Simulation summary

| compound | space group | theory | result | experimental value |
|---|---|---|---|---|
| L12-ordered AgCu₃ | - | r²SCAN | density 9.578 g/cm³; mean distance to the nearest neighbour 2.635 Å; lattice constant a 3.727 Å; mean distance from the Ag site to its 12 nearest neighbours 2.635 Å | - |
| Li₂HgGeTe₄ | I4̄2m | r²SCAN | density 5.306 g/cm³; mean distance to the nearest neighbour 2.666 Å; lattice constant a 6.285 Å; lattice constant c 12.64 Å; mean distance from the Li site to its 4 nearest neighbours 2.722 Å | - |
| LaZnSn2 | P4/nmm | GGA-PBEsol | density 7.406 g/cm³; mean distance to the nearest neighbour 2.994 Å; lattice constant a 4.459 Å; lattice constant c 9.963 Å; mean distance from the La site to its 12 nearest neighbours 3.308 Å | - |
| scandium orthophosphate | Cmmm | r²SCAN | density 4.060 g/cm³; mean distance to the nearest neighbour 1.760 Å; lattice constant a 6.203 Å; lattice constant b 6.586 Å; lattice constant c 2.801 Å; mean distance from the P site to its 6 nearest neighbours 1.751 Å | ScPO4 (tetragonal, I41/amd): density 3.7 g/cm³ |